| Crystal | Symmetry | Case | Functional | Remark | Result |
|---|---|---|---|---|---|
| Zr5Ga2Sb | Fmmm | Sn substituting for Sb, 1 in 4 | hybrid DFT (HSE06) | - | density of states within about 0.4 eV of the Fermi level 0.835 states/eV per atom |
| tetragonal Sr₂AuBi | #123 | neutral Au vacancy defect, supercell size: 32 atoms, reference: pure elements | rev-vdW-DF2 | doubtful: it includes the strain energy of another functional's geometry | defect formation energy 0.90 eV |
| Sc3Pt2 | - | (10-10) film, about 12 Å thick | DFT (PBEsol) | - | work function 3.83 eV |
| Mg2Cd3S5 | Imm2 | - | DFT (PBEsol) | - | volume 23.8 Å³/atom |
| CaMg2Y3 | P4/mmm | Cd substituting for Mg, 1 in 8 | hybrid DFT (HSE06) | - | density of states within about 0.4 eV of the Fermi level 0.804 states/eV per atom |
| (100)-oriented tetragonal CaMnRuGe₂ surface | #119 | slab thickness = 4.0 Å | hybrid DFT (HSE06) | - | theoretical band gap 0.00 eV |
| Cr3MnGa2 | P4mm | Al substituting for Ga (next to 6 Cr, 4 Ga and 4 Mn), 1 in 8 | r²SCAN+rVV10 | - | density of states within about 0.4 eV of the Fermi level 0.710 states/eV per atom |
| rhombohedral InGa₂Al₃As₆ | #146 | Se-for-As substitution (site 2 of 4), sublattice concentration 1/24 | PET-OMAD-S (machine-learned potential) | - | substitution energy -0.55 eV |
| Ti5In4 | I4/mmm | (110) surface, 14.3 Å film | DFT (PBEsol) | - | density of states within about 0.2 eV of the Fermi level 1.120 states/eV per atom |
| CuNiP | F-43m | Zn substituting for Ni, 1 in 8 | mBEEF | - | density of states within about 0.4 eV of the Fermi level 0.546 states/eV per atom |
| Ba2Sr7 | P-31m | neutral H interstitial, 27-atom cell | HISS | doubtful | theoretical widest gap near the Fermi level 0.233 eV; theoretical gap between filled and empty levels 0.233 eV |
| (100)-oriented tetragonal Ag₂ZnSiO₄ surface | #82 | slab thickness = 12.4 Å | DFT (r2SCAN) | - | mean distance to the nearest neighbour 1.829 Å; distance between the film's outermost nuclei 11.57 Å; shortest distance between two atoms 1.613 Å |
| CaPtSi | Pnma | (010) surface, 8.7 Å film | SevenNet-l3i5 (machine-learned potential) | - | surface energy 0.79 J/m2 |
| Sr2Pd3ZnSi4 | C222 | Cu substituting for Pd (4-fold site), 1 in 9 | hybrid DFT (HSE06) | - | density of states within about 0.4 eV of the Fermi level 0.322 states/eV per atom |
| tetragonal Sr₂PdCu₄Sb₃ | #115 | - | DFT (r2SCAN) | - | lattice constant a 4.436 Å; lattice constant c 10.70 Å |
| SrSnO3 | Imma | C substituting for O (3-fold site), 1 in 18 | DFT (r2SCAN) | - | substitution energy 7.74 eV |
| triclinic AlSeO₄F | #2 | neutral O self-interstitial, supercell size: 28 atoms, reference: pure elements | r²SCAN+D3(BJ)-ATM | - | defect formation energy 2.66 eV |
| (110)-oriented tetragonal Ti₃MoRh₂ surface | #123 | slab thickness = 4.4 Å | DFT (LDA) | doubtful | density of states within about 0.2 eV of the Fermi level 1.192 states/eV per atom |
| Sc5Pd2As | Fmmm | neutral Pd vacancy, 32-atom cell, from the pure elements | PET-OMat-S (machine-learned potential) | - | defect formation energy 2.30 eV |
| monoclinic PdIn | #12 | neutral In vacancy defect (next to 6 Pd), 30-atom simulation cell, In-rich chemical potentials | DFT (PBEsol) | - | defect formation energy 1.65 eV |
| triclinic V₃W₃Mo | #2 | - | hybrid DFT (HSE06) | - | density of states within about 0.4 eV of the Fermi level 0.584 states/eV per atom |
| Mo5Se8Te2 | - | sheet | DFT (LDA) | - | ionization energy 5.43 eV |
| tetragonal AuAg₂SiSe₄ | #121 | Al-for-Si substitution, sublattice concentration 1/4 | DFT (PBEsol) | - | substitution energy -0.53 eV |
| (100)-oriented tetragonal GaAl₂N₃ surface | #119 | slab thickness = 7.8 Å | HISS | - | electron affinity 2.69 eV |